Computed values

amorphous Ga-Zn oxide (Ga:Zn = 2:1), O atom (bonded to 1 Ga and 3 Zn; 2.84 Å from the defect) at an O vacancy with one H 3.5 Å away (charge -1; as H on metal; the missing O was bonded to 2 Ga and 1 Zn; the metals nearest to the vacant site are Ga at 1.3 Å, Ga at 1.8 Å, Zn at 2.1 Å, Ga at 3.2 Å and Ga at 3.5 Å) / r²SCAN (remark: such values missed their lab check; a learned potential made the glass; metals trap two of the electrons) / quadrupole coupling C_Q of ¹⁷O 2.13 MHz / field-gradient asymmetry η 0.73
a-InGaZnO (In:Ga:Zn = 10:1:1), O atom (bonded to 4 In; 3.81 Å from the defect) at interstitial H (charge -1; as H on metal; nearest metals In at 1.8 Å, In at 2.8 Å, Zn at 2.9 Å, Ga at 3.2 Å and In at 3.2 Å) / HSE06 on r2SCAN geometries (remark: such values missed their lab check; a learned potential made the glass; usually not the lowest form at this charge; includes a lasting rearrangement of the glass) / quadrupole coupling C_Q of ¹⁷O 1.95 MHz
amorphous Ga-Zn oxide (Ga:Zn = 1:1), O atom (bonded to 2 Ga and 1 Zn; 4.00 Å from the defect) at interstitial H (charge -1; as a hydroxyl; nearest metals Zn at 2.3 Å, Zn at 2.4 Å, Ga at 2.6 Å, Zn at 2.9 Å and Ga at 2.9 Å) / r²SCAN (remark: such values missed their lab check; a learned potential made the glass; metals trap two of the electrons; includes a lasting rearrangement of the glass) / quadrupole coupling C_Q of ¹⁷O 6.25 MHz / field-gradient asymmetry η 0.12
amorphous oxide of In and Zn in the atomic ratio 1:1, O atom (bonded to 2 In and 2 Zn; 3.86 Å from the defect) at interstitial H (charge +1; as a hydroxyl; nearest metals Zn at 2.3 Å, Zn at 2.3 Å, Zn at 2.6 Å, In at 2.6 Å and In at 2.8 Å) / LAK on r2SCAN geometries (remark: such values missed their lab check; a learned potential made the glass) / quadrupole coupling C_Q of ¹⁷O -1.79 MHz